HSE06 predicts that In₈RhLa₂ (Cmmm) has a density of states within about 0.4 eV of the Fermi energy of 0.336 states/eV per atom.

PBEsol predicts that a Sn substitutional on Bi in BiPd₆La (P4/mmm) (1 in 4) has a density of states within about 0.4 eV of the Fermi energy of 0.347 states/eV per atom.

vdW-DF-cx predicts that a neutral vacancy on the Ru sublattice in Al₉Ru₂Y₃ (Immm) (28-atom cell) has a density of states within about 0.4 eV of the Fermi energy of 0.431 states/eV per atom.

r²SCAN predicts that Hf substituting for Sc in Sc2ZnAl3 (R-3m) (1 in 8) has a density of states within about 0.4 eV of the Fermi energy of 0.609 states/eV per atom.

MS-B86bl predicts that Au substituting for Pd in PdAg5 (Cmmm) (1 in 6) (remark: doubtful) has a density of states within about 0.4 eV of the Fermi energy of 0.279 states/eV per atom.

BLYP gives CaMnRhP2 (I-4m2) a density of states within about 0.4 eV of the Fermi energy of 0.477 states/eV per atom.

MS1 gives a Ca substitutional on Ti in β-AuTi₃ (Pm-3n) (1 in 24) a density of states within about 0.4 eV of the Fermi energy of 1.093 states/eV per atom.

HSE06 gives a neutral Ti-on-Ta antisite in TiTa2NbMo4 (R-3m) (32-atom cell) a density of states within about 0.4 eV of the Fermi energy of 0.890 states/eV per atom.